Simulation summary

AsTa [I4<sub>1</sub>md], (110) surface, slab thickness = 4.9 Å by PW91 -> work function φ 4.64 eV
PdTa2S4Se2 [Cm], sheet, 1 layer by r2SCAN+rVV10 (remark: doubtful) -> work function φ 5.39 eV
CaBe2Ge2 [P4/nmm], (100) surface, 8.1 Å film by DFT (PBE) -> work function φ 3.88 eV
rock-salt BiLu [Fm-3m], (001) surface, slab thickness = 15.3 Å by DFT (PBEsol) -> work function φ 4.08 eV
Cl<sub>6</sub>Cs<sub>2</sub>W, (110)-cut slab, thickness ~7 Å, F replacing the outermost Cl atoms by DFT (r2SCAN) -> work function φ 3.39 eV
L10 FeNi, (101) surface, slab thickness = 6.2 Å by DFT (PBE) -> work function φ 4.82 eV
L12 Fe<sub>3</sub>Pt, (111) surface, slab thickness = 6.5 Å by DFT (r2SCAN) -> work function φ 4.87 eV
Pt [Fm-3m], (001) surface, 15.9 Å film by DFT (PBE) -> work function φ 5.68 eV; vs experiment: Pt (fcc, Fm-3m): work function = 5.65 eV (298 K)